DFT results

Calculations on the reaction Ru(cymene)(chd)* → Ru(cyclo[CH2CHCHCHCHCH])(cymene)* + H* on Ru(0001) precovered with 3.8 NH per nm² (1.59 nm² cell, chd: 1,3-cyclohexadiene, cymene: p-cymene) with optB88-vdW//rev-vdW-DF2 (remark: the same calculation in rev-vdW-DF2 missed its lab check on clean surfaces' barriers) yield a forward barrier E_a,fwd, referenced to the adsorbed reactant of 1.15 eV.

With rev-vdW-DF2, we obtain for the reaction Mo((CH3)3CN)2(N(CH3)2)2* → Mo(CH3C(CH2)(CH3)N)((CH3)3CN)(N(CH3)2)2* + H* on Mo(110) precovered with 2.3 (CH3)3CN per nm² (lateral cell area: 1.75 nm²) (remark: this method missed its lab check on clean surfaces' barriers) a forward barrier E_a,fwd, referenced to the adsorbed reactant of 0.56 eV, an apparent activation energy relative to the gas-phase reactant of -1.07 eV and a coverage-induced shift of the transition-state energy from its clean-surface value, both relative to the gas phase of 2.85 eV.